[r2SCAN+rVV10] Br5Y2 (P2_1/m): intralayer electron effective mass = 1.3 m₀, me* (DOS) = 2.3 m₀, 300 K effective density of conduction-band states NC = 8.5e+19 cm⁻³, ΔE to next CB (same spin) = 0.00 eV, effective hole mass = 4.0 m₀, in-plane hole mass = 2.7 m₀
[r2SCAN+rVV10] H3NaS (Pmc2_1): intralayer electron effective mass = 0.45 m₀, me* (DOS) = 1.1 m₀, 300 K effective density of conduction-band states NC = 3e+19 cm⁻³, energy difference between the first and second conduction bands = 1.42 eV, effective hole mass = 1.5 m₀, in-plane hole mass = 1.0 m₀